Computed values

[RPBE] AlB2-type zirconium diboride, (11-20) surface, film thickness 7.8 Å (remark: doubtful: the k-mesh, or the interpolation on it, may be too coarse): density of states within about 0.2 eV of the Fermi level = 0.403 states/eV per atom
[LDA] c-boron nitride, (110) surface, film thickness 16.7 Å: surface energy = 3.48 J/m2
[rev-vdW-DF2] ZrSSe [P3m1], two-dimensional crystal, 2-layer stack (remark: doubtful): electron affinity = 5.39 eV
[PET-OMat-S (machine-learned potential)] Fe8SeSTe6 [Amm2]: bulk modulus = 28 GPa